Pt31RhS32 [Immm] | r2SCAN meta-GGA | net moment 0.00 μB per atom
LiSc3Te4 [I4/mmm] | r2SCAN+rVV10 | net moment 0.00 μB per atom
strontium yttrium tantalate [I4/m] | r2SCAN meta-GGA | net moment 0.00 μB per atom
Bi8Ir7SbO32 [P1] | r2SCANh (remark: the magnetic order is undecided) | net moment 0.04 μB per atom
La3AuO [Pnma] | r2SCAN meta-GGA | net moment 0.00 μB per atom
CsSmGeSe4 [P212121] | HSEsol (remark: 4f moments left out) | net moment 0.00 μB per atom
Tl2TeS4 [C2/m] | r2SCAN+rVV10 | net moment 0.00 μB per atom
BiW7(P2O7)8 [P-1] | r2SCAN+U (remark: the magnetic order is undecided) | net moment 0.11 μB per atom
Nb4AlC2 [Cmcm] | DFT (PBEsol) | net moment 0.00 μB per atom
Cu2C3Se3 [P-1] | r2SCAN meta-GGA | net moment 0.00 μB per atom
1T-hafnium disulfide | optB86b-vdW | net moment 0.00 μB per atom
KSn2Se4 [Cm] | r2SCAN+rVV10 | net moment 0.00 μB per atom